Relaxed structures from a DFT study of Nb on Al's site in InAl3P4 (P-43m)

They can include metastable forms and reference structures, such as a clean host or a free molecule. Learned potentials proposed many of the starting structures, and made any amorphous part.

A periodic cell (Al17In6NbP24, charge +2), relaxed in r2SCAN with forces of up to 0.11 eV/Å left:
48
Lattice="-5.5794 -5.5794 5.5794 -5.5794 5.5794 5.5794 -5.5794 0 -11.1589" pbc="T T T"
P -7.064 1.443 -7.021
Al -8.328 -2.742 -5.617
In -5.505 -0.026 -5.557
Al -8.413 2.837 -5.538
P -9.686 -4.13 -4.13
P -7.023 -1.446 -4.132
P -9.709 1.456 -4.118
Nb -11.166 -2.776 -2.785
Al -8.315 0.05 -2.827
Al -2.79 -0.015 -2.791
Al -11.162 2.798 -2.79
Al -5.57 2.788 -2.781
P -7.017 -4.123 -1.459
P -4.117 -1.462 -1.459
P -12.614 1.459 -1.459
P -7.02 1.459 -1.452
P -9.691 4.106 -1.463
P -9.661 -1.439 -1.447
Al -8.315 -2.83 0.039
In -11.194 0.031 0.031
In -5.578 -0.018 -0.013
In -0.074 -0.026 -0.027
Al -8.354 2.781 0.004
P -9.685 1.445 1.45
P -9.694 -4.116 1.463
P -12.608 -1.461 1.46
P -7.031 -1.447 1.457
P -4.145 1.453 1.459
P -7.04 4.121 1.458
Al -2.834 -0.034 2.742
Al -5.593 -2.793 2.781
Al -13.907 -0.031 2.838
Al -8.37 -0.015 2.791
Al -11.138 2.785 2.784
Al -5.603 2.784 2.794
P -7.048 -4.117 4.117
P -9.708 -1.451 4.12
P -4.133 -1.467 4.121
P -7.054 1.444 4.132
P -4.139 4.13 4.132
Al -8.426 -2.831 5.542
In -5.546 0.028 5.547
In -11.161 -0.016 5.585
Al -8.386 2.779 5.577
P -7.081 -1.436 7.025
P -9.723 1.458 7.031
P -7.048 4.11 7.04
Al -8.427 0.049 8.406

A periodic cell (Al17In6NbP24, atomic moments summing to 1.4 μB), relaxed in r2SCAN with forces of up to 0.13 eV/Å left:
48
Lattice="-5.5794 -5.5794 5.5794 -5.5794 5.5794 5.5794 -5.5794 0 -11.1589" pbc="T T T"
P -7.107 1.401 -6.985
Al -8.337 -2.789 -5.597
In -5.565 -0.014 -5.577
Al -8.405 2.789 -5.56
P -9.637 -4.175 -4.168
P -7.026 -1.455 -4.121
P -9.717 1.451 -4.111
Nb -11.163 -2.785 -2.788
Al -8.334 0.03 -2.795
Al -2.792 -0.004 -2.789
Al -11.162 2.793 -2.79
P -4.124 -1.458 -1.455
P -12.606 1.451 -1.468
P -7.018 1.476 -1.456
P -9.694 4.12 -1.466
P -7.022 -4.133 -1.45
P -9.624 -1.409 -1.411
Al -8.331 -2.795 0.023
In -11.154 0.009 0.005
In -5.587 -0.008 -0.008
Al -8.367 2.794 -0.002
P -9.691 -4.128 1.448
P -12.601 -1.472 1.44
P -1.466 -1.455 1.463
P -7.027 -1.447 1.474
P -4.143 1.445 1.452
P -9.7 1.465 1.458
P -7.036 4.127 1.455
Al -11.146 -2.792 2.774
Al -5.596 -2.792 2.807
Al -13.912 -0.025 2.789
Al -8.37 0.008 2.789
Al -2.828 -0.025 2.79
Al -11.157 2.789 2.793
Al -5.587 2.789 2.786
P -7.051 -4.128 4.132
P -4.138 -1.474 4.139
P -9.71 -1.45 4.103
P -7.042 1.464 4.123
P -4.135 4.121 4.12
Al -8.411 -2.798 5.559
In -11.152 -0.008 5.581
In -5.585 0.008 5.572
Al -8.373 2.793 5.584
In -5.592 5.567 5.574
P -7.118 -1.408 6.989
P -9.726 1.475 7.036
Al -8.408 0.029 8.373

A periodic cell (Al17In6NbP24, charge -2, atomic moments summing to 1.5 μB), relaxed in r2SCAN with forces of up to 0.12 eV/Å left:
48
Lattice="-5.5794 -5.5794 5.5794 -5.5794 5.5794 5.5794 -5.5794 0 -11.1589" pbc="T T T"
P -7.054 -1.437 -9.682
P -9.712 -1.496 -6.99
P -7.162 1.412 -6.997
Al -8.308 -2.808 -5.572
In -5.584 0.014 -5.618
Al -8.432 2.774 -5.584
In -11.143 -5.551 -5.535
In -11.18 -0.033 -5.542
P -9.587 -4.149 -4.142
P -6.998 -1.452 -4.123
P -9.721 1.435 -4.098
Nb -11.184 -2.796 -2.79
Al -8.326 0.006 -2.791
Al -2.79 0.008 -2.79
Al -11.167 2.783 -2.79
P -6.999 -4.131 -1.451
P -4.116 -1.451 -1.453
P -12.601 1.431 -1.475
P -7.021 1.487 -1.461
P -9.687 4.136 -1.481
P -9.578 -1.446 -1.44
Al -8.31 -2.787 0.012
In -11.122 -0.044 -0.044
In -5.597 -0.002 -0.011
Al -8.374 2.808 -0.01
P -9.686 -4.122 1.435
P -12.61 -1.487 1.405
P -9.702 1.464 1.446
P -7.022 -1.44 1.489
P -4.162 1.447 1.453
P -7.041 4.134 1.452
Al -11.156 -2.785 2.756
Al -5.596 -2.791 2.825
Al -13.883 -0.019 2.768
Al -8.37 0.027 2.789
Al -2.853 -0.017 2.81
Al -11.141 2.792 2.79
Al -5.598 2.787 2.792
P -7.058 -4.126 4.149
P -9.721 -1.447 4.085
P -7.036 1.459 4.135
P -4.162 4.127 4.122
Al -8.427 -2.794 5.568
In -11.137 -0.002 5.584
Al -8.361 2.8 5.593
P -7.172 -1.423 7
P -9.728 1.492 7.042
Al -8.414 0.017 8.371

A periodic cell (Al17In6NbP24, charge -2, atomic moments summing to 2 μB), relaxed in r2SCAN:
48
Lattice="-5.5794 -5.5794 5.5794 -5.5794 5.5794 5.5794 -5.5794 0 -11.1589" pbc="T T T"
P -7.042 -1.431 -9.688
P -9.703 -1.485 -7.009
P -7.164 1.417 -6.959
In -11.144 -5.548 -5.557
Al -8.312 -2.816 -5.6
In -5.588 0.032 -5.605
Al -8.429 2.765 -5.557
P -9.588 -4.144 -4.189
P -7.013 -1.463 -4.129
P -9.734 1.426 -4.099
Nb -11.167 -2.823 -2.777
Al -5.578 -2.79 -2.787
Al -8.354 -0.01 -2.785
Al -2.793 -0.003 -2.787
Al -11.162 2.776 -2.791
P -12.585 1.424 -1.48
P -7.03 1.482 -1.466
P -9.699 4.14 -1.472
P -7.018 -4.127 -1.441
P -4.126 -1.45 -1.448
P -9.597 -1.448 -1.4
Al -8.334 -2.782 0.028
In -11.126 -0.034 -0.018
In -5.604 0.002 -0.006
Al -8.379 2.808 -0.013
P -12.619 -1.477 1.429
P -4.147 1.453 1.44
P -9.691 -4.128 1.453
P -7.015 -1.443 1.499
P -9.701 1.476 1.454
P -7.035 4.135 1.45
Al -11.163 -2.784 2.756
Al -5.581 -2.787 2.823
Al -13.916 0.005 2.77
Al -8.367 0.028 2.791
Al -2.836 0 2.81
Al -5.587 2.793 2.787
P -7.052 -4.128 4.13
P -9.724 -1.443 4.078
P -7.037 1.477 4.129
P -4.145 4.117 4.125
Al -8.409 -2.779 5.551
In -11.139 0.001 5.577
In -5.606 -0.036 5.595
Al -8.361 2.809 5.595
P -7.135 -1.446 6.974
P -9.714 1.477 7.042
Al -8.385 -0.01 8.359

A periodic cell (Al17In6NbP24, charge -4), relaxed in r2SCAN with forces of up to 0.14 eV/Å left:
48
Lattice="-5.5794 -5.5794 5.5794 -5.5794 5.5794 5.5794 -5.5794 0 -11.1589" pbc="T T T"
P -7.043 -1.411 -9.671
P -9.696 -1.482 -6.984
P -7.151 1.459 -7.003
Al -8.317 -2.823 -5.565
In -5.623 0.048 -5.619
Al -8.464 2.763 -5.577
In -11.118 -5.508 -5.523
P -9.644 -4.066 -4.101
P -7.004 -1.466 -4.11
P -9.742 1.423 -4.091
Al -5.577 -2.781 -2.77
Al -8.343 0.007 -2.785
Al -2.802 0.018 -2.784
Al -11.175 2.776 -2.785
Nb -11.161 -2.768 -2.72
P -12.617 1.425 -1.479
P -7.03 1.506 -1.462
P -9.71 4.16 -1.479
P -7.006 -4.133 -1.43
P -9.576 -1.444 -1.412
P -4.129 -1.44 -1.442
Al -8.309 -2.782 0.027
In -11.122 -0.033 -0.039
In -5.62 0.001 -0.004
Al -8.393 2.831 -0.02
P -9.692 -4.11 1.442
P -12.64 -1.475 1.411
P -7.025 -1.44 1.517
P -9.707 1.498 1.462
P -4.176 1.457 1.453
P -7.053 4.141 1.456
Al -11.166 -2.762 2.749
Al -5.588 -2.776 2.847
Al -13.924 0.022 2.754
Al -8.375 0.041 2.795
Al -2.847 0.011 2.828
Al -5.606 2.802 2.792
P -7.072 -4.114 4.148
P -9.719 -1.439 4.084
P -7.048 1.492 4.141
P -4.177 4.125 4.127
Al -8.422 -2.773 5.581
In -5.645 -0.063 5.627
In -11.136 -0.002 5.592
Al -8.361 2.833 5.611
P -9.724 1.504 7.05
P -7.124 -1.497 7.059
Al -8.409 -0.01 8.351

A periodic cell (Al17In6NbP24, charge -4, atomic moments summing to 1.5 μB), relaxed in r2SCAN with forces of up to 0.10 eV/Å left:
48
Lattice="-5.5794 -5.5794 5.5794 -5.5794 5.5794 5.5794 -5.5794 0 -11.1589" pbc="T T T"
P -7.036 -1.423 -9.686
P -9.681 -1.498 -7.014
P -7.215 1.427 -6.941
Al -8.279 -2.817 -5.599
In -5.575 0.067 -5.636
In -11.133 -5.521 -5.542
Al -8.463 2.773 -5.543
P -9.584 -4.097 -4.177
P -6.989 -1.451 -4.133
P -9.75 1.408 -4.093
Al -8.352 -0.017 -2.791
Al -2.797 -0.002 -2.787
Al -11.168 2.763 -2.788
Nb -11.183 -2.847 -2.735
P -12.581 1.403 -1.48
P -7.044 1.488 -1.466
P -9.702 4.141 -1.48
P -7.012 -4.122 -1.434
P -9.577 -1.471 -1.404
P -4.118 -1.453 -1.445
Al -8.322 -2.788 0.044
In -11.11 -0.057 -0.027
In -5.61 0.002 -0.021
Al -8.391 2.811 -0.016
P -12.639 -1.469 1.426
P -4.159 1.456 1.433
P -7.047 4.137 1.449
P -9.699 -4.117 1.463
P -7 -1.438 1.51
P -9.703 1.475 1.453
Al -11.178 -2.773 2.76
Al -5.567 -2.792 2.819
Al -13.924 0.028 2.775
Al -8.364 0.034 2.788
Al -2.84 0.004 2.794
Al -11.149 2.789 2.793
Al -5.599 2.793 2.783
P -7.051 -4.126 4.126
P -9.729 -1.437 4.07
P -7.036 1.473 4.129
P -4.159 4.121 4.124
Al -8.416 -2.785 5.54
In -5.604 -0.061 5.585
In -11.135 0 5.581
Al -8.347 2.813 5.594
P -7.124 -1.479 6.974
P -9.698 1.473 7.036
Al -8.373 -0.031 8.353

A periodic cell (Al17In6NbP24, charge -4, atomic moments summing to 2.1 μB), relaxed in r2SCAN:
48
Lattice="-5.5794 -5.5794 5.5794 -5.5794 5.5794 5.5794 -5.5794 0 -11.1589" pbc="T T T"
P -7.05 -1.441 -9.684
P -7.222 1.429 -6.939
Al -8.284 -2.784 -5.62
In -5.579 0.071 -5.649
In -11.164 -5.489 -5.499
In -11.193 -0.05 -5.536
Al -8.453 2.793 -5.547
P -9.504 -4.146 -4.219
P -6.99 -1.436 -4.133
P -9.74 1.432 -4.094
Nb -11.169 -2.959 -2.8
Al -8.359 -0.009 -2.78
Al -2.793 0.007 -2.792
Al -11.161 2.777 -2.792
P -9.63 -1.467 -1.46
P -4.118 -1.458 -1.45
P -12.575 1.431 -1.486
P -7.02 1.479 -1.464
P -9.693 4.139 -1.476
P -7.017 -4.126 -1.445
Al -8.353 -2.774 -0.003
In -11.117 -0.057 -0.046
In -5.593 0.013 -0.003
Al -8.384 2.793 -0.013
P -9.686 -4.119 1.449
P -12.604 -1.491 1.434
P -4.143 1.454 1.448
P -7.032 -1.437 1.484
P -9.709 1.469 1.457
P -7.042 4.123 1.45
Al -11.145 -2.793 2.776
Al -5.603 -2.795 2.809
Al -13.906 -0.005 2.766
Al -8.371 0.048 2.792
Al -2.826 0.004 2.812
Al -11.157 2.787 2.792
Al -5.585 2.783 2.793
P -7.061 -4.12 4.128
P -4.138 -1.49 4.139
P -9.714 -1.44 4.095
P -7.03 1.469 4.125
P -4.178 4.147 4.141
Al -8.386 -2.779 5.582
In -11.147 0.014 5.581
Al -8.356 2.783 5.596
P -7.118 -1.452 7.028
P -9.727 1.481 7.048
Al -8.384 0 8.364

A periodic cell (Al17In6NbP24, charge -3, atomic moments summing to 1.7 μB), relaxed in r2SCAN with forces of up to 0.10 eV/Å left:
48
Lattice="-5.5794 -5.5794 5.5794 -5.5794 5.5794 5.5794 -5.5794 0 -11.1589" pbc="T T T"
P -7.044 -1.428 -9.684
P -9.701 -1.492 -7.004
P -7.181 1.422 -6.958
Al -8.298 -2.811 -5.596
In -5.585 0.035 -5.619
Al -8.441 2.773 -5.561
In -11.137 -5.532 -5.536
P -9.576 -4.124 -4.175
P -7.005 -1.458 -4.128
P -9.736 1.423 -4.097
Nb -11.183 -2.832 -2.775
Al -8.354 -0.018 -2.788
Al -2.793 0.007 -2.789
Al -11.166 2.774 -2.789
P -4.121 -1.45 -1.451
P -12.583 1.415 -1.478
P -7.034 1.482 -1.469
P -9.696 4.142 -1.48
P -7.011 -4.126 -1.442
P -9.591 -1.47 -1.419
Al -8.324 -2.784 0.029
In -11.115 -0.058 -0.031
In -5.602 0.009 -0.012
Al -8.378 2.811 -0.015
P -9.693 -4.123 1.448
P -12.625 -1.482 1.422
P -9.7 1.473 1.448
P -4.152 1.454 1.444
P -7.011 -1.437 1.497
P -7.04 4.137 1.451
Al -11.165 -2.782 2.759
Al -5.584 -2.791 2.821
Al -13.907 0.004 2.767
Al -8.366 0.036 2.789
Al -2.84 0 2.81
Al -11.149 2.789 2.791
Al -5.594 2.789 2.789
P -7.053 -4.126 4.137
P -9.727 -1.439 4.076
P -7.035 1.471 4.132
P -4.156 4.124 4.127
Al -8.418 -2.787 5.55
In -11.136 0.007 5.582
In -5.605 -0.049 5.606
Al -8.356 2.807 5.595
P -7.148 -1.451 6.979
P -9.712 1.483 7.044
Al -8.386 -0.01 8.363

A periodic cell (Al17In6NbP24, charge -3, atomic moments summing to 2.2 μB), relaxed in r2SCAN:
48
Lattice="-5.5794 -5.5794 5.5794 -5.5794 5.5794 5.5794 -5.5794 0 -11.1589" pbc="T T T"
P -7.046 -1.441 -9.688
P -7.199 1.418 -6.947
Al -8.303 -2.796 -5.612
In -5.586 0.058 -5.629
Al -8.435 2.778 -5.55
In -11.159 -5.519 -5.529
P -9.528 -4.169 -4.224
P -7.004 -1.445 -4.126
P -9.735 1.438 -4.097
Nb -11.157 -2.937 -2.801
Al -5.584 -2.792 -2.788
Al -8.359 0.002 -2.774
Al -2.792 -0.004 -2.788
Al -11.158 2.776 -2.791
P -12.581 1.441 -1.485
P -7.017 1.484 -1.462
P -9.697 4.138 -1.47
P -7.023 -4.126 -1.445
P -4.124 -1.456 -1.447
P -9.635 -1.446 -1.444
Al -8.365 -2.772 -0.006
In -11.126 -0.032 -0.034
In -5.597 0.004 -0.001
Al -8.386 2.796 -0.013
P -12.599 -1.487 1.438
P -4.141 1.453 1.445
P -9.686 -4.126 1.451
P -7.035 -1.441 1.485
P -9.707 1.473 1.462
P -7.038 4.125 1.451
Al -11.143 -2.791 2.769
Al -5.601 -2.788 2.815
Al -13.912 -0.002 2.768
Al -8.371 0.035 2.794
Al -2.827 0.002 2.811
Al -5.579 2.788 2.792
P -7.057 -4.125 4.128
P -4.139 -1.485 4.138
P -9.711 -1.442 4.099
P -7.032 1.472 4.123
P -4.159 4.134 4.13
Al -8.378 -2.773 5.585
In -11.149 0.006 5.578
In -5.612 -0.036 5.613
Al -8.358 2.795 5.596
P -7.109 -1.443 7.021
P -9.729 1.483 7.044
Al -8.384 0.005 8.356

A periodic cell (Al17In6NbP24, charge -1, atomic moments summing to 1.7 μB), relaxed in r2SCAN with forces of up to 0.11 eV/Å left:
48
Lattice="-5.5794 -5.5794 5.5794 -5.5794 5.5794 5.5794 -5.5794 0 -11.1589" pbc="T T T"
P -9.719 -1.49 -6.995
P -7.152 1.409 -6.994
In -11.154 -5.564 -5.551
Al -8.315 -2.803 -5.58
In -5.584 0.013 -5.609
Al -8.426 2.772 -5.575
P -9.593 -4.164 -4.16
P -7.002 -1.452 -4.123
P -9.725 1.44 -4.101
Nb -11.164 -2.796 -2.786
Al -8.327 0.017 -2.792
Al -2.79 0.003 -2.79
Al -11.165 2.788 -2.79
P -7.005 -4.133 -1.453
P -4.12 -1.451 -1.454
P -12.602 1.438 -1.475
P -7.015 1.487 -1.462
P -9.691 4.134 -1.477
P -9.582 -1.425 -1.426
Al -8.318 -2.789 0.012
In -11.131 -0.023 -0.031
In -5.598 -0.005 -0.008
Al -8.373 2.804 -0.011
P -9.686 -4.126 1.437
P -12.603 -1.483 1.413
P -9.697 1.462 1.449
P -7.024 -1.446 1.485
P -1.474 -1.442 1.472
P -4.155 1.444 1.454
P -7.038 4.13 1.453
Al -11.15 -2.788 2.756
Al -5.599 -2.79 2.824
Al -13.892 -0.02 2.77
Al -8.369 0.017 2.792
Al -2.85 -0.022 2.812
Al -11.145 2.789 2.788
Al -5.593 2.79 2.791
P -7.059 -4.126 4.146
P -9.718 -1.45 4.091
P -7.038 1.464 4.131
P -4.154 4.126 4.125
Al -8.423 -2.786 5.571
In -11.142 -0.006 5.582
In -5.605 -0.022 5.606
Al -8.368 2.8 5.59
P -7.154 -1.421 7.003
P -9.73 1.487 7.041
Al -8.415 0.018 8.368

A periodic cell (Al17In6NbP24, charge +1, atomic moments summing to 0.7 μB), relaxed in r2SCAN with forces of up to 0.15 eV/Å left:
48
Lattice="-5.5794 -5.5794 5.5794 -5.5794 5.5794 5.5794 -5.5794 0 -11.1589" pbc="T T T"
P -7.111 1.428 -7.021
Al -8.325 -2.769 -5.616
In -11.148 -0.005 -5.582
In -5.527 -0.002 -5.592
Al -8.411 2.805 -5.549
P -9.625 -4.146 -4.142
P -7.012 -1.442 -4.148
P -9.717 1.448 -4.116
Nb -11.159 -2.786 -2.79
Al -8.31 0.044 -2.822
Al -2.786 -0.017 -2.795
Al -11.161 2.791 -2.792
P -7.007 -4.133 -1.463
P -4.114 -1.469 -1.466
P -9.605 -1.439 -1.454
P -12.604 1.447 -1.468
P -7.008 1.465 -1.461
P -9.688 4.113 -1.474
Al -8.31 -2.817 0.025
In -11.164 -0.003 -0.008
In -5.578 -0.021 -0.017
In -0.047 -0.002 0.002
Al -8.356 2.782 -0.009
P -9.683 -4.125 1.449
P -12.596 -1.475 1.438
P -9.685 1.439 1.436
P -1.468 -1.465 1.463
P -7.026 -1.45 1.462
P -4.149 1.443 1.456
P -7.035 4.111 1.456
Al -11.141 -2.797 2.777
Al -5.599 -2.797 2.792
Al -13.895 -0.035 2.805
Al -8.369 -0.012 2.788
Al -2.84 -0.037 2.767
Al -11.14 2.782 2.77
Al -5.593 2.781 2.803
P -7.053 -4.125 4.125
P -9.711 -1.456 4.109
P -4.142 -1.479 4.131
P -7.048 1.438 4.136
P -4.142 4.136 4.143
Al -8.425 -2.818 5.55
In -11.155 -0.02 5.583
Al -8.379 2.779 5.581
P -7.127 -1.438 7.023
P -9.729 1.464 7.034
Al -8.425 0.04 8.39

A periodic cell (Al35In12NbP48, charge +2), relaxed in r2SCAN with forces of up to 0.11 eV/Å left:
96
Lattice="5.5794 11.1589 5.5794 5.5794 5.5794 -11.1589 -5.5794 11.1589 -5.5794" pbc="T T T"
Al 2.833 16.702 -13.901
P 4.107 12.617 -12.611
P 1.455 15.274 -12.611
P 4.126 23.786 -12.61
Al 2.795 13.951 -11.139
In 0.051 16.716 -11.115
In 5.589 16.748 -11.147
Al 2.83 19.495 -11.112
P 4.111 9.706 -9.697
P 1.447 12.621 -9.7
P 7.039 12.64 -9.69
P -1.467 15.296 -9.711
P 4.124 15.295 -9.702
P 1.457 18.208 -9.679
P 7.038 18.209 -9.699
P 4.129 20.875 -9.702
P 7.041 23.781 -9.69
Nb 5.581 8.365 -8.361
Al -2.797 11.169 -8.374
Al 0.001 13.972 -8.365
Al 5.578 13.975 -8.364
Al 2.797 16.738 -8.353
Al 8.356 16.737 -8.38
Al 5.575 19.526 -8.368
Al 2.785 22.308 -8.36
Al 8.365 22.309 -8.37
Al 5.576 25.098 -8.367
Al 2.749 11.204 -8.324
P 4.09 7.037 -7.027
P 1.44 9.716 -7.03
P 7.049 9.717 -7.03
P -1.46 12.625 -7.044
P 4.114 12.643 -7.04
P 1.447 15.296 -7.028
P 7.03 15.297 -7.029
P 4.109 18.215 -7.035
P 1.451 20.868 -7.025
P 7.021 20.875 -7.03
P 4.108 23.784 -7.043
Al -2.795 8.371 -5.571
In -0.003 11.188 -5.566
Al 8.353 13.947 -5.59
Al -2.748 14.004 -5.619
Al 2.781 13.973 -5.569
In 5.559 16.749 -5.589
In 11.1 16.719 -5.62
In 0.007 16.769 -5.581
Al 2.782 19.538 -5.568
Al 8.319 19.496 -5.617
In 5.559 22.328 -5.577
Al 2.741 8.426 -5.53
In 5.519 11.213 -5.541
P 1.445 7.039 -4.126
P -1.451 9.706 -4.126
P 4.123 9.708 -4.11
P -4.095 12.616 -4.125
P 1.464 12.626 -4.12
P 7.042 12.614 -4.12
P -1.443 15.293 -4.126
P 4.125 15.294 -4.122
P 9.699 15.275 -4.125
P 1.459 18.203 -4.111
P 7.021 18.204 -4.118
P 4.119 20.873 -4.118
Al 2.792 5.598 -2.793
Al 0.004 8.38 -2.779
Al 5.578 8.379 -2.767
Al 2.78 11.169 -2.775
Al 0.014 13.957 -2.788
Al 5.565 13.951 -2.791
Al 2.786 16.739 -2.785
Al 8.321 16.7 -2.832
Al -2.746 16.784 -2.829
Al 0.001 19.54 -2.793
Al 5.56 19.537 -2.785
P 1.451 4.135 -1.463
P 4.112 7.048 -1.457
P -1.45 12.627 -1.457
P 4.117 12.622 -1.457
P 1.454 15.287 -1.454
P 7.023 15.287 -1.452
P 4.109 18.21 -1.459
P 1.452 9.71 -1.448
P 1.459 20.879 -1.443
In 0.052 5.637 -0.03
Al 2.799 8.39 0.003
In 5.576 11.174 0.002
Al 2.788 13.954 -0.002
Al 8.361 13.951 -0.005
In 0.011 16.747 0
In 5.559 16.75 -0.008
P 4.128 9.716 1.46
P 7.036 12.629 1.461
P 4.12 15.289 1.453
Al 5.577 13.961 2.775
P 4.112 12.635 4.105

A periodic cell (Al35In12NbP48, atomic moments summing to 1.3 μB), relaxed in r2SCAN:
96
Lattice="5.5794 11.1589 5.5794 5.5794 5.5794 -11.1589 -5.5794 11.1589 -5.5794" pbc="T T T"
Al -0.001 13.952 -13.948
P 4.111 12.619 -12.622
P 1.456 15.286 -12.613
In -0.004 11.166 -11.163
Al 2.789 13.951 -11.159
In -0.003 16.736 -11.149
Al 2.821 19.529 -11.135
P 4.066 9.739 -9.742
P 1.447 12.629 -9.709
P -1.463 15.279 -9.7
P 4.129 15.283 -9.708
P 1.461 18.197 -9.701
P 4.14 20.87 -9.692
P 7.039 23.779 -9.697
Nb 5.582 8.363 -8.365
Al 2.763 11.175 -8.369
Al 5.581 13.946 -8.371
Al 0.001 13.956 -8.376
Al 2.791 16.733 -8.372
Al 5.58 19.525 -8.369
Al 2.789 22.314 -8.366
Al 8.366 22.31 -8.371
P -1.444 12.615 -7.057
P 4.049 6.994 -6.998
P 1.448 9.705 -7.034
P 7.101 9.743 -6.995
P 4.116 12.617 -7.042
P 1.456 15.283 -7.038
P 7.031 15.281 -7.034
P 4.117 18.196 -7.043
P 9.695 18.197 -7.039
P 1.452 20.862 -7.034
P 7.021 20.864 -7.043
P 4.116 23.782 -7.04
In -0.008 5.586 -5.577
Al -2.788 8.366 -5.579
Al 2.758 8.369 -5.556
In 0 11.167 -5.581
In 5.578 11.174 -5.573
Al 2.789 13.948 -5.582
Al -2.76 13.953 -5.603
Al 8.369 13.951 -5.578
In 0.006 16.746 -5.586
In 5.572 16.74 -5.583
Al 2.79 19.528 -5.582
Al 8.341 19.525 -5.597
P -4.052 12.575 -4.162
P 1.443 7.029 -4.105
P -1.438 9.69 -4.131
P 4.124 9.701 -4.13
P 1.463 12.614 -4.122
P 7.04 12.622 -4.113
P -1.443 15.287 -4.13
P 4.122 15.28 -4.127
P 9.703 15.286 -4.125
P 1.464 18.195 -4.124
P 7.029 18.19 -4.124
P 4.127 20.861 -4.13
Al -0.001 2.789 -2.788
Al 2.787 5.574 -2.787
Al -0.001 8.365 -2.783
Al 5.58 8.369 -2.793
Al -2.76 11.132 -2.789
Al 2.788 11.148 -2.791
Al 0.005 13.947 -2.792
Al 5.567 13.942 -2.788
Al 2.788 16.731 -2.79
Al 8.335 16.708 -2.79
Al -2.756 16.758 -2.792
Al 0.014 19.534 -2.795
Al 5.577 19.527 -2.791
Al 2.794 22.315 -2.795
P 1.453 4.123 -1.452
P 4.12 7.038 -1.463
P 1.455 9.699 -1.453
P -1.452 12.616 -1.458
P 4.111 12.613 -1.461
P 1.454 15.281 -1.453
P -1.441 18.216 -1.457
P 4.117 18.196 -1.463
P 1.465 20.861 -1.46
P 7.01 15.266 -1.447
In 0.002 5.595 -0.009
Al 2.793 8.369 0
In 0.006 11.163 0
In 5.577 11.165 -0.003
Al 2.787 13.946 0.002
Al 8.363 13.946 0.003
In 0.004 16.746 0
P 1.465 7.036 1.459
P 4.13 9.703 1.453
P 1.461 12.614 1.463
P 7.034 12.613 1.46
P 4.123 15.28 1.455
Al 2.791 11.15 2.79
In 5.579 11.156 5.569

A periodic cell (Al35In12NbP48, charge -1, atomic moments summing to 1.7 μB), relaxed in r2SCAN:
96
Lattice="5.5794 11.1589 5.5794 5.5794 5.5794 -11.1589 -5.5794 11.1589 -5.5794" pbc="T T T"
In 0.026 16.765 -16.711
Al -0.003 13.962 -13.945
P 4.109 12.612 -12.616
P 1.455 15.297 -12.613
In 0.004 11.166 -11.162
Al 2.782 13.951 -11.165
In -0.032 16.767 -11.185
In 5.575 22.325 -11.156
In 5.557 11.14 -11.145
Al 2.833 19.527 -11.149
P 4.011 9.729 -9.743
P 1.444 12.637 -9.708
P -1.461 15.283 -9.704
P 4.135 15.274 -9.713
P 1.462 18.191 -9.718
P 7.045 18.187 -9.688
P 4.142 20.866 -9.684
P 7.033 23.777 -9.692
Nb 5.584 8.387 -8.378
Al 2.747 11.159 -8.379
Al 5.583 13.928 -8.374
Al -0.005 13.956 -8.386
Al 2.786 16.727 -8.387
Al 0.002 19.522 -8.386
Al 5.579 19.526 -8.369
Al 2.789 22.315 -8.365
Al 8.363 22.308 -8.369
P -1.442 12.612 -7.066
P 4.112 18.188 -7.051
P 7.014 20.859 -7.051
P 4.018 7.01 -7.023
P 1.431 9.7 -7.034
P 7.152 9.726 -7.001
P 4.117 12.597 -7.049
P 1.46 15.274 -7.046
P 7.029 15.272 -7.034
P 9.694 18.191 -7.022
P 1.448 20.859 -7.036
P 4.116 23.781 -7.036
In 0.001 5.585 -5.574
Al 2.75 8.351 -5.574
In 5.605 11.139 -5.607
In -0.014 11.158 -5.581
Al -2.75 13.932 -5.586
Al 2.793 13.931 -5.591
Al 8.375 13.953 -5.57
In 0.014 16.739 -5.589
In 5.565 16.732 -5.585
Al 2.791 19.525 -5.586
Al 8.327 19.524 -5.586
P 1.449 7.02 -4.092
P -1.434 9.671 -4.126
P 4.126 9.692 -4.148
P -4.011 12.581 -4.138
P 1.465 12.602 -4.127
P 7.035 12.614 -4.119
P -1.426 15.282 -4.132
P 4.116 15.267 -4.129
P 9.7 15.297 -4.12
P 1.466 18.194 -4.123
P 7.012 18.181 -4.126
P 4.125 20.86 -4.135
Al -0.004 2.784 -2.771
Al 2.783 5.559 -2.779
Al -0.001 8.345 -2.779
Al -2.749 11.137 -2.794
Al 2.793 11.132 -2.802
Al 0.013 13.939 -2.793
Al 5.566 13.929 -2.789
Al -2.74 16.742 -2.782
Al 2.79 16.727 -2.789
Al 8.325 16.717 -2.777
Al 0.022 19.537 -2.786
Al 5.571 19.52 -2.793
Al 2.793 22.312 -2.795
P 4.127 7.03 -1.468
P 1.46 9.685 -1.455
P -1.435 12.609 -1.457
P 4.102 12.605 -1.464
P -1.437 18.224 -1.456
P 4.114 18.19 -1.459
P 1.465 20.865 -1.453
P 1.457 4.112 -1.436
P 1.454 15.28 -1.449
P 7.003 15.251 -1.445
Al 2.794 8.352 0.001
In 0.017 11.157 -0.002
In 5.574 11.163 -0.003
Al 2.788 13.943 0.007
Al 8.362 13.943 0.009
Al 2.788 19.52 0.004
P 1.469 7.016 1.457
P 4.131 9.694 1.454
P 7.028 12.611 1.464
P 4.126 15.277 1.459
Al 2.8 11.144 2.8
